Computed values

| Formula | Space group | Case | Theory | Remark | Relative energy taking the R3̄m atomic ordering with 40% unlike-species pairs as zero [meV per atom] |
|---|---|---|---|---|---|
| SiSb₂Te₄ | R3m | R3m-type order, 30% pairs of dissimilar atoms | PBEsol0 | doubtful: it includes the strain energy of another functional's geometry | 1.366 |
| SrBi₂S₄ | R3m | R3m-type order, 20% pairs of dissimilar atoms | rev-vdW-DF2 | - | 170.4 |
| GeBi₂Te₄ | R3m | R3m-type order, 30% pairs of dissimilar atoms | LDA | doubtful: it includes the strain energy of another functional's geometry | 9.552 |